First-principles data

optB86b-vdW on r2SCAN geometries gives interstitial Ir in TiSi2 [Cmcm] (remark: not checked against measurements) a dissolution energy of Ir, referenced to bulk Ir of 0.82 eV.
DFT (r2SCAN) predicts that an extra tungsten atom in CH₂-bridged organosilicate glass (SiCOH) with a CH₂ bridge fraction of 0.25 (charge state +3, E_F at midgap, averaged over the lowest-energy site of each cell) (remark: not checked against measurements; the glass is a bond-switching model) has a heat of solution relative to bulk W of 11.11 eV and a solution energy relative to a free tungsten atom of 3.19 eV.
DFT (r2SCAN) predicts that an extra Au atom in hydrogenated amorphous silicon nitride (SiN:H) with 20% H (charge -1, Fermi level at mid-gap, mean over cells' lowest sites) (remark: not checked against measurements; the glass is a bond-switching model) has a heat of solution relative to bulk Au of 1.28 eV and a solution energy relative to a free gold atom of -2.15 eV.
optB86b-vdW on r2SCAN geometries predicts that interstitial Li in Nb2N [P-31m] (remark: not checked against measurements) has a dissolution energy of Li, referenced to bulk Li of 3.57 eV.
RPBE on r2SCAN geometries gives Ca substituting for Ni in nickel monoaluminide (NiAl) [Pm3̄m] (chemical-potential range limited by precipitation of the pure elements or by vacancies forming spontaneously, without other compounds as competing phases) (remark: not checked against measurements; may not be converged with the cell's size) a heat of solution of bulk calcium at the Ni-rich limit of 3.87 eV and a heat of solution of bulk calcium at the Al-rich limit of 2.83 eV.
RPBE on r2SCAN geometries gives Ta substituting for Si in iridium monosilicide (IrSi) [Pnma] (remark: not checked against measurements) a solution energy of Ta relative to bulk Ta and bulk Si of 1.12 eV.
RPBE on rescaled r2SCAN geometries gives interstitial S in tantalum disilicide (TaSi₂) [P6₂22] (lowest-energy site, S referenced to H₂S with H₂ as by-product) (remark: not checked against measurements) a heat of solution without zero-point correction of 5.45 eV and a heat of solution with the ZPE correction calculated in r2SCAN of 5.38 eV.
DFT (r2SCAN) predicts that an excess K atom in non-crystalline TaC (relaxed from the largest voids, site-averaged) (remark: not checked against measurements; a learned potential made the glass; an estimate, as the glass settled further at some sites; the glass settled further at some sites) has a heat of solution relative to bulk K of 2.31 eV.
RPBE on r2SCAN geometries gives interstitial Pt in Ti₂AlC [P6₃/mmc] (remark: not checked against measurements) a dissolution energy of Pt, referenced to bulk Pt of -0.74 eV.
optB86b-vdW on r2SCAN geometries predicts that interstitial Sb in cobalt disilicide (CoSi₂) [Fm3̄m] (remark: not checked against measurements; a lower, disordered structure isn't counted; it pushes an atom of Co off its site) has a dissolution energy of Sb, referenced to bulk Sb of 3.72 eV.
PBEsol on r2SCAN geometries gives an excess Rh atom in non-crystalline Y₂Si₂O₇ (charge state +2, E_F at midgap, averaged over the lowest-energy site of each cell) (remark: not checked against measurements; a learned potential made the glass) a heat of solution relative to bulk Rh of 3.31 eV and a solution energy relative to a free rhodium atom of -3.36 eV.
PBE0-D3(BJ) on r2SCAN+rVV10 geometries gives one H2O molecule in amorphous TiSi₂O₆ network (lowest-energy interstitial site of one cell, centre 2.46 Å from the nearest pristine host atom, shortest contact with the host H···O 2.10 Å) (remark: not checked against measurements; a learned potential made the glass; bonds of the glass change) a solution energy (relative to the free gas, negative if bound) of -0.85 eV.
PBEsol on r2SCAN geometries gives Zr substituting for Si in tungsten disilicide (WSi₂) [I4/mmm] (chemical-potential range limited by precipitation of the pure elements or by vacancies forming spontaneously, without other compounds as competing phases) (remark: not checked against measurements; may not be converged with the cell's size) a heat of solution of bulk zirconium at the W-rich limit of 1.81 eV and a heat of solution of bulk zirconium at the Si-rich limit of 2.48 eV.
HSE06 on r2SCAN geometries gives manganese interstitial in methylated silica glass (SiCOH) with two methyls per three silicon atoms (charge state 0, averaged over the lowest-energy site in each cell) (remark: not checked against measurements; the glass is a bond-switching model) a solution energy relative to a free manganese atom of -0.49 eV.
r2SCAN+rVV10 predicts that one He atom in amorphous GeO2 (at one cell's lowest site, centred 3.26 Å from the nearest atom of the undisturbed glass, closest contact He to O 3.26 Å) (remark: not checked against measurements; a learned potential made the glass) has a solution energy (relative to the free gas, negative if bound) of -0.05 eV and a zero-point energy correction to the solution energy of 0.01 eV.
DFT (r2SCAN) predicts that the bound He–vacancy pair, with the vacancy on the Si site, in ruthenium monosilicide (RuSi) [Pm3̄m] (8 Ru and 6 Si around He, counting the energy to form the vacancy, He dissolved from its own gas, removed Si placed in a pure Si reservoir) (remark: not checked against measurements) has a heat of solution without zero-point correction of 1.79 eV and a ZPE-corrected solution energy of 1.89 eV.
r2SCAN+rVV10 gives one N2 molecule in amorphous SnO₂ network (lowest-energy interstitial site of one cell, centre 1.88 Å from the nearest pristine host atom, shortest contact with the host N···O 2.39 Å) (remark: not checked against measurements; a learned potential made the glass; for the intact gas, which may also react with the glass) a solution energy (relative to the free gas, negative if bound) of 2.17 eV and a zero-point energy correction to the solution energy of 0.08 eV.
PBEsol on r2SCAN geometries predicts that Nb on Hf's site in HfN [Fm-3m] (rich limits set by the pure elements or spontaneous vacancies, ignoring other compounds) (remark: not checked against measurements) has a heat of solution of bulk niobium at the Hf-rich limit of 0.93 eV and a heat of solution of bulk niobium at the N-rich limit of -0.97 eV.
RPBE on r2SCAN geometries gives In substituting for Si in trimolybdenum silicide (Mo₃Si) [Pm3̄n] (chemical-potential range limited by precipitation of the pure elements or by vacancies forming spontaneously, without other compounds as competing phases) (remark: not checked against measurements) a heat of solution of bulk indium at the Mo-rich limit of 1.03 eV and a heat of solution of bulk indium at the Si-rich limit of 2.26 eV.
DFT (r2SCAN) gives interstitial Fe in tantalum nitride (TaN) [P6̄2m] (remark: not checked against measurements; may not be converged with the cell's size) a dissolution energy of Fe, referenced to bulk Fe of 6.72 eV.
r2SCAN on r2SCAN+rVV10 geometries predicts that one triplet O2 molecule in amorphous CaMgSi2O6 (at one cell's lowest site, centred 1.71 Å from the nearest atom of the undisturbed glass, closest contact O to Ca 2.46 Å) (remark: not checked against measurements; a learned potential made the glass; bonds of the glass change; the search can miss sites where the gas takes an electron or reacts) has a solution energy (relative to the free gas, negative if bound) of 0.64 eV.
DFT (r2SCAN) predicts that Bi substituting for Ru in Ru₂Al₃ [I4/mmm] (chemical-potential range limited by precipitation of the pure elements or by vacancies forming spontaneously, without other compounds as competing phases) (remark: not checked against measurements) has a heat of solution of bulk bismuth at the Ru-rich limit of 4.53 eV and a heat of solution of bulk bismuth at the Al-rich limit of 2.61 eV.
DD-PBE0 on r2SCAN geometries gives an extra Mn atom in amorphous Al2O3 (charge +1, Fermi level at mid-gap, mean over cells' lowest sites) (remark: not checked against measurements; a learned potential made the glass; charge or spin leaves the guest in some cells; an electronic state is unsure) a solution energy relative to a free manganese atom of -1.75 eV.
DFT (r2SCAN) predicts that the bound H–vacancy pair, with the vacancy on the B site, in niobium diboride (NbB₂) [P6/mmm] (B vacancy creation plus H insertion beside 1 B, chemical potentials set by H₂ gas and pure boron) (remark: not checked against measurements; the real crystal is probably full of vacancies, unlike this ideal one) has a heat of solution without zero-point correction of 0.99 eV and a ZPE-corrected solution energy of 1.07 eV.
DD-PBE0 on r2SCAN geometries predicts that an extra Cr atom in hydrogenated amorphous silicon nitride (SiN:H) with 20% H (charge 0, mean over cells' lowest sites) (remark: not checked against measurements; the glass is a bond-switching model; the guest binds to a flaw of the glass in some cells) has a solution energy relative to a free chromium atom of -2.40 eV.
PBEsol on r2SCAN geometries predicts that an isolated Ge atom dissolved in sp²-bonded a-BN (charge state 0, averaged over the lowest-energy site in each cell) (remark: not checked against measurements; the glass is a bond-switching model; the guest binds to a flaw of the glass in some cells; the glass settled further in some cells) has a heat of solution relative to bulk Ge of -0.64 eV and a solution energy relative to a free germanium atom of -4.79 eV.
PBEsol on r2SCAN geometries gives an excess Co atom in non-crystalline WO₃ (charge state +2, E_F at midgap, averaged over the lowest-energy site of each cell) (remark: not checked against measurements; a learned potential made the glass; the glass settled further in some cells) a heat of solution relative to bulk Co of -1.55 eV and a solution energy relative to a free cobalt atom of -7.37 eV.
RPBE on r2SCAN geometries gives interstitial Mg in TiTaN2 [I41/amd] (an ordered alloy) (remark: not checked against measurements; a lower, disordered structure isn't counted; it pushes an atom of Ti off its site) a dissolution energy of Mg, referenced to bulk Mg of 7.48 eV.
DFT (r2SCAN) gives an interstitial Sc impurity in hydrogenated silicon nitride dielectric (amorphous SiN:H, [H] = 20 at.%) (charge state +3, E_F at midgap, averaged over the lowest-energy site of each cell) (remark: not checked against measurements; the glass is a bond-switching model) a heat of solution relative to bulk Sc of 0.96 eV and a solution energy relative to a free scandium atom of -3.05 eV.
DFT (r2SCAN) gives interstitial Sn in ZrSi2 [Cmcm] (remark: not checked against measurements; it pushes an atom of Si off its site) a dissolution energy of Sn, referenced to bulk Sn of 3.83 eV.
optB86b-vdW on r2SCAN geometries gives Ge substituting for Al in purple plague (AuAl₂) [Fm3̄m] (remark: not checked against measurements) a solution energy of Ge relative to bulk Ge and bulk Al of 0.94 eV.
PBEsol on r2SCAN geometries predicts that Zn substituting for Al in OsAl [Pm3̄m] (remark: not checked against measurements) has a solution energy of Zn relative to bulk Zn and bulk Al of 1.67 eV.